| crystal | space group | case | theory | average nearest-neighbor outward relaxation at the defect site [angstrom] | maximum change in position of a host atom [angstrom] |
|---|---|---|---|---|---|
| L12 Fe3Pd | Pm-3m | neutral Pd vacancy, 32-atom cell | PBE | -0.069 | 0.069 |
| monoclinic ordered In0.4Ga0.6As0.6Sb0.4 | Cm | neutral As monovacancy (VAs) (site 3 of 3), supercell of 30 atoms | PBEsol | -0.480 | 1.210 |
| trigonal ordered WS0.5Se1.5 | P3m1 | neutral S-on-W antisite defect (SW) (next to 3 S and 3 Se), supercell of 24 atoms | rev-vdW-DF2 | 0.089 | 0.158 |
| trigonal TiMoS3Se | P3m1 | neutral Ti monovacancy (VTi), supercell of 24 atoms | r2SCAN+D3(BJ) | -0.219 | 0.869 |